DFT results

At the rev-vdW-DF2 level, TaPtAl in Imma, #74 shows a N(E) within ~0.2 eV of E_F of 0.570 states/eV per atom. According to r²SCAN, Cd₅PbSe₄Te₂ in P3m1, #156 has a ΔH_f of -0.62 eV/atom. According to PBEsol, Cd₄ZnSTe₄ in R3m, #160 (-0.5% biaxial strain in the (11-20) plane) (remark: without LO-TO splitting) has a highest Γ-point phonon frequency of 270 cm-1. According to HLE17, Rb₂Na₂HgP₂ in R-3m, #166 (remark: doubtful) has a hole effective mass (harmonic mean over directions) of 1.545 mₑ. At the PBEsol level, TiPd₂Cd in P4/mmm, #123 (on the lattice of TiPd2In) shows a bulk resistivity × MFP, basal plane of 10.05 10⁻¹⁶ Ω m² and a bulk resistivity × MFP, c direction of 10.21 10⁻¹⁶ Ω m². At the LDA level, BeCdZn₂Te₄ in Cm, #8 (remark: doubtful: it includes the strain energy of another functional's geometry) shows a ΔH_f of -0.33 eV/atom. At the r²SCAN level, YScAs₂O₈ in I-4m2, #119 shows an electron effective mass of 0.57 mₑ. At the SCAN+rVV10 level, Ga₃B₂P₃Sb₂ in R3m, #160 shows a N(E) within ~0.2 eV of E_F of 0.108 states/eV per atom. At the PBEsol level, K₂SeO₄ in I4/mmm, #139 shows a bulk modulus B of 55 GPa. At the PET-OMAD-S (machine-learned potential) level, PbSnO3 in R-3 (remark: doubtful: it relaxed to a cell whose proportions differ from the given one's by over 8%; without LO-TO splitting) shows a highest Γ-point phonon frequency of 593 cm-1. According to MACE-MPA-0 (machine-learned potential), NaLaScNbO₆ in R3, #146 has a mean atomic volume of 14.1 Å^3/atom. At the HSE06 level, La2PdIrIn4 in Amm2 shows a frequency of the lowest Γ-point optical mode (negative values denote imaginary frequencies) of 69.89 cm-1. According to LDA, MnNi₃S₄ in P-43m, #215 (-2.25% biaxial strain in the (110) plane) has a computed band gap of 0.00 eV. At the MACE-MPA-0 (machine-learned potential) level, NbB₃ in R-3m, #166 shows a bulk modulus B of 210 GPa. According to PBEsol, Sc2InAlN4 in R-3m has a Θ_D (elastic) of 708.0 K. According to PBEsol, TlMgInI₂Br₄ in C2, #5 has an isotropic aggregate V_S of 1.155 km/s and a Θ_D (elastic) of 118.0 K. At the rVV10 level, Ta2SnVS8 in Pmm2 shows a frequency of the lowest Γ-point optical mode (negative values denote imaginary frequencies) of -31.09 cm-1. According to GAM, Li₂MgGeS₄ in I-4, #82 (remark: doubtful: it includes the strain energy of another functional's geometry) has a ΔH_f of -0.89 eV/atom. At the PBEsol level, ordered ZnSe₀.₇₅Te₀.₂₅ in Cm, #8 shows a bulk modulus B of 60 GPa. According to r²SCAN, Ba2Sr2Cd4Si3Ge in I4mm has a mean atomic volume of 27.4 Å^3/atom. According to HISS, Ni₉CdIn₂ in P-3m1, #164 (on the lattice of Pt9CdIn2) has a magnetic moment of 0.73 μB/atom. According to PBEsol, GeSi₅ in P3m1, #156 (remark: doubtful: two programs disagree under PBEsol) has a lattice thermal conductivity parallel to c (300 K) of 45.77 W/m·K. According to vdW-DF3-opt1, Sr₂LiSi in Amm2, #38 (remark: doubtful: it includes the strain energy of another functional's geometry) has a ΔH_f of -0.23 eV/atom. At the MACE-MPA-0 (machine-learned potential) level, Rh₇Co in Fm-3m, #225 (remark: not the ground state) shows a frequency of the lowest Γ-point optical mode (negative values denote imaginary frequencies) of 101.6 cm-1.